TiAlC2 (space group P4/mmm), on the lattice of HfAlC2 / DFT-HSE06 / calculated band gap: 0.0 eV
Cd5SSe4 (space group R3m) / Stillinger-Weber (force field) / shear modulus (Hill average): 32.99 GPa / Young's modulus (Hill average): 82.49 GPa / elastic constant C11: 101.7 GPa / elastic constant C12: 33.40 GPa / elastic constant C13: 29.87 GPa / elastic constant C33: 105.3 GPa
Ti₂N₂O (space group Cmc2₁, orthorhombic) / DFT-r2SCAN / mean electron mass: 0.92 electron masses
Ti₃WRu₂ (space group P4/mmm, tetragonal) / DFT-PBEsol / volume: 15 Å³ per atom
Sb₂BiPTe₂Se₄ (space group Cm, monoclinic) / r²SCAN+D3(BJ) (remark: doubtful: the cell and its end members may not have kept one structure) / energy of mixing from SbBiTeSe2 and SbPTeSe2 in the Cm structure: -7.062 meV/atom
LuSb2O4Cl (space group P4/mmm), +2.4% biaxial strain in the (100) plane, other dimensions held / MACE-MPA-0 (machine-learned potential) / energy relative to the unstrained cell: 9.392 meV/atom / mean in-plane stress, positive in tension: 3.926 GPa
GaSb₂BAs₄ (space group P3m1, trigonal), on the lattice of GaAl2BAs4 / DFT-PBEsol / density of states within about 0.2 eV of the Fermi level: 0.437 states/eV per atom
HgZnPb₂Bi₄ (space group I-4, tetragonal), on the lattice of HgZnSn2Bi4 / DFT-r2SCAN / density of states within about 0.2 eV of the Fermi level: 0.185 states/eV per atom
SrAl₂P₂ (space group P6₃/mmc, hexagonal) / optPBE-vdW / mean electron mass: 0.35 electron masses
Cs₂KCuF₆ (space group Fm-3m, cubic), -0.8% biaxial strain in the (111) plane / DFT-r2SCAN / volume: 18 Å³ per atom
hexagonal YSi₂ / DFT (LDA) (remark: without LO-TO splitting) / top optical phonon: 429 cm⁻¹
CuNiO₂ (space group C2/m, monoclinic) / r²SCAN+rVV10 (remark: doubtful) / largest spin moment on one atom: 1.549 μB
PdNb₂Se₆ (space group C2/m, monoclinic) / r²SCAN+rVV10 / mean distance from the Se site to its 3 nearest neighbours: 2.597 Å
Ca₃AlO (space group Pm-3m, cubic) / AM05 / volume: 22 Å³ per atom
ordered In₀.₈Al₀.₂As (space group I-4, tetragonal) / DFT-r2SCAN (remark: without LO-TO splitting) / top optical phonon: 334 cm⁻¹
LuNbO4 (space group P4/nbm) / r²SCAN+D3(BJ)-ATM / lowest optical phonon at the zone centre (negative if imaginary): 90.95 cm⁻¹ / mean electronic relative permittivity: 4.741 / long-wavelength refractive index (mean over directions): 2.177 / birefringence (extraordinary less ordinary index): 0.061